Simulation summary

RPBE gives diffusion of the Si vacancy along the (211) twin boundary in C11b MoSi2 (remark: not checked against measurements) an E_seg relative to the same defect in bulk MoSi₂ (negative = bound) of -0.74 eV.
RPBE gives diffusion of the Si vacancy along the coincidence interface of tetragonal MoSi2(110) with Ru(0001) (7:19 coincidence cell, rotation angle 4.2°, Ru strained by 1.6% and 1.3%) (remark: the same calculation in r2SCAN missed its lab check; an idealized interface) an E_seg relative to the same defect in bulk MoSi₂ (negative = bound) of -0.71 eV.
RPBE predicts that diffusion of the Mo vacancy along the coincidence interface of tetragonal MoSi2(110) with Ti-terminated TiN(111) (4:9 coincidence cell, rotation angle 0.1°, TiN strained by 0.9% and 0.6%) (remark: the same calculation in r2SCAN missed its lab check; an idealized interface) has an E_seg relative to the same defect in bulk MoSi₂ (negative = bound) of -1.77 eV.